Simulation summary

Within GGA-PBEsol, Mn2AuCuN [P4/mmm] is found to have an a-axis length of 3.881 Å, a c lattice constant of 3.954 Å, a crystal density of 10.72 g/cm³ and a nearest-neighbor distance averaged over all atoms of 2.109 Å.

Within HSE, FePdNi [C2/m] (remark: doubtful: it relaxed to a cell whose proportions differ from the given one's by over 8%) is found to have a mean atomic volume of 13.2 Å3/atom.

Mo5Al2C3 [R-3m] (in the unit cell of V5Al2C3) was studied in GGA-PBEsol, where its theoretical electronic band gap equals 0.00 eV.

Within r²SCAN, gallium antimonate [C2/m] (+0.75% [010]/[001] shear strain) is found to have an average electron effective mass of 0.25 mₑ.

Within GGA-PBEsol, TiMoFe [Imma] is found to have a mean atomic volume of 14.1 Å3/atom.

Within LAK, InAlB2As4 [I-42m] (remark: doubtful) is found to have an average electron effective mass of 0.23 mₑ.

Ca3MgMo4O16 [C2] (+3% shear strain between [001] and [010]) was studied in HSE, where its theoretical electronic band gap equals 4.24 eV.

Within HLE17, Cr2BiTe6 [P-31m] (↑↓↑↓ spin stacking of (0001) planes) is found to have an electronic density of states near the Fermi level (within about 0.4 eV) of 0.421 states/eV per atom and a largest single-site spin moment (m_max) of 3.681 Bohr magnetons.

Within MACE-MPA-0 (machine-learned potential), FeRhAu [P4/nmm] is found to have a ΔEf of 0.05 eV per atom.

Within MACE-MPA-0+D3(BJ) (machine-learned potential), Al6NP3As2 [Pm] is found to have a GH of 36.58 GPa, an aggregate Young's modulus Y (VRH) of 97.85 GPa, a Poisson's ratio (Voigt–Reuss–Hill average) of 0.338, an empirically predicted hardness HV of 5.523 GPa, a vL (polycrystal) of 6.983 km/s and a transverse elastic wave velocity in the polycrystal of 3.458 km/s.

Within GGA-PBEsol, BaCdGeS4 [P21/m] is found to have a ΔEf of -0.95 eV per atom.

Within GGA-PBEsol, Zn8Pb [I4/mmm] is found to have a mean atomic volume of 16.2 Å3/atom.

Within r2SCAN+rVV10, IrCoNiSi6 [Imm2] is found to have an electronic density of states near the Fermi level (within about 0.2 eV) of 0.234 states/eV per atom.

Al3BiTe2 [I4/mmm] (in the unit cell of In3BiTe2) was studied in GGA-PBEsol, where its electronic density of states near the Fermi level (within about 0.2 eV) equals 0.408 states/eV per atom.

Within LDA, VPd2 [Immm] is found to have a theoretical electronic band gap of 0.00 eV.

Within r²SCAN, ZnAlSbSe [R3m] is found to have an average electron effective mass of 0.13 mₑ.

Within HSE, Ni2Se3 [Cmcm] (in the unit cell of Pd2Se3) is found to have a theoretical electronic band gap of 1.23 eV.

Within r²SCAN, CsCl-type cobalt monosilicide [Pm-3m] ([111] axis strained uniaxially by +1%) is found to have a theoretical electronic band gap of 0.00 eV.

Within HSE06+D3(BJ), ordered Bi2S0.5Te2.5 [Cm] (+0.75% [010]/[001] shear strain) is found to have a theoretical smallest valence-to-conduction band gap at the same k-point of 0.888 eV.

MgVSe2 [C2/m] was studied in HSE, where its mean atomic volume equals 19.7 Å3/atom.

RbAgSiH6 [P312] was studied in GGA-PBEsol (remark: doubtful: the cell is unstable against strain in DFT), where its c11 equals 32.47 GPa, its c12 equals 49.72 GPa, its c13 equals 14.46 GPa, its c33 equals 34.42 GPa and its c44 equals -0.96 GPa.

CuInSiTe4 [I-4] was studied in GGA-PBEsol, where its bulk modulus B0 equals 31 GPa.

D019 WIr3 was studied in LDA, where its theoretical electronic band gap equals 0.00 eV.

Within PET-OMat-S (machine-learned potential), Pt2NiAgCo8 [P2/m] ([010] axis strained uniaxially by +2%) is found to have a strain energy Es of 1.766 meV/atom and an applied uniaxial stress (σ > 0 for tension) of 2.324 GPa.

1T-molybdenum disulfide was studied in LDA, where its electronic density of states near the Fermi level (within about 0.2 eV) equals 0.429 states/eV per atom and its mean carrier speed at the Fermi energy equals 3.821 10⁵ m/s.

Within GGA-PBEsol, K2Te5 [C2/m] (remark: without LO-TO splitting) is found to have a highest-frequency Γ mode without LO–TO splitting of 143 1/cm.

V4WC4P [R-3m] was studied in HSE, where its theoretical electronic band gap equals 0.00 eV.

Within GGA-PBEsol, Rb2Al2BiAsH2 [Pm] (ε = -2.4% along [010], all other strain components zero) (remark: doubtful) is found to have an orientationally averaged effective hole mass (harmonic average) of 0.223 mₑ.

CdGeTeO6 [P312] was studied in B1WC, where its theoretical electronic band gap equals 3.47 eV.

Within r²SCAN, CoCrF6 [R-3] is found to have a ΔEf of -2.61 eV per atom.

Within r²SCAN, TiNbMo6 [P4/mmm] (+1.5% [110]/[001] shear strain) is found to have an electronic density of states near the Fermi level (within about 0.2 eV) of 0.580 states/eV per atom, a strain energy Es of 0.811 meV/atom and a shearing stress of 1.057 GPa.

Within GGA-PBEsol, Mo2CrNbN4 [P-3m1] (remark: without LO-TO splitting) is found to have a highest-frequency Γ mode without LO–TO splitting of 617 1/cm.